KO<sub>9</sub>TaW<sub>2</sub> (space group P3m1) | r2SCAN | mean atomic volume 13.5 Å³ per atom
LiNi<sub>2</sub>Sb<sub>2</sub>Sc (space group P-4m2) | r²SCAN+rVV10 | mean atomic volume 17.9 Å³ per atom
KSe<sub>4</sub>TaTl<sub>2</sub> (space group I-42m) | r²SCAN+rVV10 | calculated energy band gap 2.40 eV
Li6Zr2O7 (space group C2/c) | r2SCAN | calculated energy band gap 4.63 eV